{"compound": "Rb2TaNbN4", "space_group": "I-4", "method": "r²SCAN+rVV10", "volume [Å³ per atom]": 19.3}
{"compound": "Zr3Si", "space_group": "Pnma", "method": "r2SCAN meta-GGA", "volume [Å³ per atom]": 20.9}
{"compound": "cubic Ru1 Se1 Te1", "space_group": "P2₁3, cubic", "method": "r2SCAN meta-GGA", "density [g/cm³]": 8.52, "energy above competing phases [meV/atom]": 16, "cohesive energy [eV/atom]": 4.14}
{"compound": "tetragonal Ba1 O6 Ra1 Sn2", "space_group": "P4/mmm, tetragonal", "method": "r2SCAN meta-GGA", "density-of-states mass of the electrons [mₑ]": 0.18, "electron mass in the lightest direction [mₑ]": 0.18, "electron mass in the heaviest direction [mₑ]": 0.18, "electrons' distance to the next band at their edge [eV]": 4.06, "density-of-states mass of the holes [mₑ]": 7.71, "hole mass in the lightest direction [mₑ]": 2.05}
{"compound": "monoclinic Bi1 Na1 O6 Ti2", "space_group": "P2₁, monoclinic", "method": "r2SCAN meta-GGA", "energy of formation [eV per atom]": -2.64}
{"compound": "triclinic Mo1 O13 V4", "space_group": "P1, triclinic", "method": "r2SCAN meta-GGA", "electronic permittivity": 5.14, "lowest optical vibration [cm⁻¹]": 58, "highest vibration at Γ, with the longitudinal shift [cm⁻¹]": 1092, "largest principal Born charge of V [e]": 9.22, "largest principal refractive index": 2.43}
{"compound": "orthorhombic Ba1 Cu1 Sc1 Se3", "space_group": "Cmcm, orthorhombic", "method": "HSE06 hybrid DFT", "computed band gap [eV]": 1.46}
{"compound": "orthorhombic C3 Ge2 Si1", "space_group": "Cmc2₁, orthorhombic", "system": "gap: HSE06, wavelength: 589, thickness: 500", "method": "r²SCAN with independent particles and HSE06's gap, where absorption reaches 1 per μm", "photon energy at which absorption reaches 1 per μm [eV]": 4.70}